First-principles data

short-circuited Mo(110)/Pca2_1-Hf0.5Zr0.5O2(001)/Mo(110) heterostructure, t = 8 cation layers, cation-ordered, Mo (bcc) strained to lattice-match the film, abrupt monodomain model, P = 0 for cubic fluorite, 1/2 excess F per outermost cation site at the upper interface; RPBE on r²SCAN+rVV10 geometries (remark: not checked against measurements; such voltages were far off in lab checks, mostly with the wrong sign); top-minus-bottom electron barrier asymmetry at D = 0, expressed as a voltage: -0.01 V
short-circuited Ru(0001)/Pca2_1-Hf0.5Zr0.5O2(111)/Ru(0001) heterostructure, 6 cation planes thick, ordered alloy, hcp Ru strained to fit the film, abrupt single-domain model, polarization counted from cubic fluorite, with Y in place of all the outermost cations and 1/2 O removed for each outermost cation at its top interface; r²SCAN+rVV10 (remark: not checked against measurements; such voltages were far off in lab checks, mostly with the wrong sign); top-minus-bottom electron barrier asymmetry at D = 0, expressed as a voltage: 0.44 V
short-circuited W(110)/Pca2_1-Hf0.5Zr0.5O2(001)/W(110) heterostructure, 8 cation planes thick, ordered alloy, bcc W strained to fit the film, abrupt single-domain model, polarization counted from cubic fluorite, with 1/2 O added and 1/2 H added for each outermost cation at its top interface; r²SCAN+rVV10 (remark: not checked against measurements; such voltages were far off in lab checks, mostly with the wrong sign); top-minus-bottom electron barrier asymmetry at D = 0, expressed as a voltage: -0.06 V